Computed values

crystal & space group & case & theory & remark & result \\
\hline
MoGe$_{2}$ & - & (001) film, about 12 Å thick & PBEsol & - & density of states within about 0.2 eV of the Fermi level 0.662 states/eV per atom \\
HfSi & - & (100) film, about 10 Å thick, with Zr for the outermost Hf & r2SCAN & - & density of states within about 0.2 eV of the Fermi level 0.505 states/eV per atom \\
AuInSn & R$\bar{3}$m & (0001) facet, 22.9 Å film & PBEsol & - & density of states within about 0.2 eV of the Fermi level 0.401 states/eV per atom \\
SrCu$_{2}$Ge$_{2}$ & I4/mmm & (100) facet, 6.3 Å film & PBEsol & doubtful & density of states within about 0.2 eV of the Fermi level 0.528 states/eV per atom \\
1T-VTe$_{2}$ & - & sheet, 2 layers & r2SCAN+D3(BJ) & - & density of states within about 0.2 eV of the Fermi level 0.627 states/eV per atom; spin polarisation near the Fermi level 75.60 %; largest spin moment on one atom 1.607 μB \\
SrPtSi & P2$_{1}$3 & (001) facet, 9.7 Å film & WC & - & density of states within about 0.2 eV of the Fermi level 0.510 states/eV per atom \\
PdNiGeSi & - & (100) film, about 8 Å thick (on the ordered crystal's own axes), with Pt for the outermost Ge & r2SCAN & - & density of states within about 0.2 eV of the Fermi level 0.500 states/eV per atom \\
Pd & Fm$\bar{3}$m & (111) facet, 13.4 Å film & LDA & - & density of states within about 0.2 eV of the Fermi level 2.222 states/eV per atom \\
MoN & P63/mmc & - & PBEsol & - & density of states within about 0.2 eV of the Fermi level 0.399 states/eV per atom \\
TiIrO$_{4}$ & Cmmm & - & PBE & - & density of states within about 0.2 eV of the Fermi level 0.394 states/eV per atom; shear modulus (Hill average) 97.96 GPa; Young's modulus (Hill average) 258.8 GPa \\
fcc Ir & - & (001) facet, 17.3 Å film & PBEsol & - & density of states within about 0.2 eV of the Fermi level 0.952 states/eV per atom \\
TiW$_{4}$ & R$\bar{3}$m & - & PBEsol & - & density of states within about 0.2 eV of the Fermi level 0.456 states/eV per atom \\